Crystal	Symmetry	Case	Functional	Remark	Result
Al4CuNi	P-3m1	neutral Ni-site vacancy, 24-atom supercell, referenced to the pure elements	DFT-r2SCAN	-	energy of formation 1.6 eV
InLaZn2	Pmma	-	DFT-HSE06	-	calculated Eg 0.0 eV
GeIn2Na2Se6	Cc	neutral Se-site vacancy (site 2 of 6), supercell of 44 atoms	DFT-r2SCAN	-	mean radial displacement of the defect's first coordination shell (positive outward) -0.405 Å; largest displacement of a host atom 1.600 Å
AgAuTe4	P2/c	neutral Ag-site vacancy, 24-atom supercell, referenced to the pure elements	optB88-vdW	doubtful: it includes the strain energy of another functional's geometry	energy of formation 0.3 eV
GeNi6Zn2(10-10) surface	P-62m	17.6 Å slab	DFT-HSE06	-	DOS within ~0.2 eV of EF 0.471 states/eV per atom
ordered Sn0.375Ge0.625	Pmm2	Al substituting for Sn (site 1 of 3), on 1 of 12 sublattice sites	DFT-r2SCAN	-	a-axis length 4.181 Å; b 8.491 Å; lattice parameter c 6.055 Å; mean dopant–neighbour distance over the 4 closest atoms 2.492 Å; change in cell volume per atom -1.477 %
Sc2Si3Ge3	C2/m	-	DFT-PBEsol	-	DOS within ~0.4 eV of EF 0.351 states/eV per atom; Hill-averaged shear modulus GH 65.09 GPa; Young's modulus (Voigt–Reuss–Hill average) 159.0 GPa; highest phonon frequency at q = 0 for the cell used in the calculation 401.0 cm⁻¹; νH 0.221; polycrystalline longitudinal elastic wave velocity vl 6.170 km s⁻¹
CeCo2Ge2(100) surface	I4/mmm	8.0 Å slab	DFT-PBEsol	doubtful	DOS within ~0.2 eV of EF 1.529 states/eV per atom; spin polarisation near the Fermi level 36.88 %
ordered In2SSe1.5Te0.5	Pm	2D slab, thickness 1 layer	SG4	-	calculated lowest direct bandgap 0.671 eV
HfTaSi	-	(001) film, about 7 Å thick (on the ordered crystal's own axes)	DFT (LDA)	-	DOS within ~0.2 eV of EF 0.564 states/eV per atom
AgClCs2(001) surface	Cmcm	4.9 Å slab	DFT-PBEsol	-	ionization potential 2.5 eV
CuInPt2(100) surface	I4/mmm	8.1 Å slab	DFT-PBEsol	-	work function Φ 4.8 eV